Simulation summary

amorphous InGaZnO4 of low density (5.24 g/cm³), O atom (neighbours Ga at 1.81 Å (which has 3 O), Ga at 1.86 Å (4 O), Zn at 2.13 Å (4 O); 3.41 Å from the defect) at an O vacancy (charge +1; the missing O was bonded to 2 Ga and 1 Zn; nearest metals Ga at 1.8 Å, Ga at 1.8 Å, Zn at 2.1 Å, Zn at 2.9 Å and Zn at 3.6 Å) by HSE06 on r²SCAN geometries (remark: a learned potential made the glass; the structure isn't a minimum in HSE06; this form is never the stable one in HSE06) → net s spin on the atom (in its PAW sphere) 0.004 electrons, net p spin on the atom (in its PAW sphere) 0.054 electrons
Mo(HN(CH3)2)(N(CH3)2)N adsorbed on Mo/N-terminated β-Mo2N(001) by rev-vdW-DF2 → net Bader charge on the adsorbate -0.55 e, work function change on adsorption (one adsorbate per 1.08 nm²) -1.38 eV, highest harmonic wavenumber of the adsorbate 3325 cm-1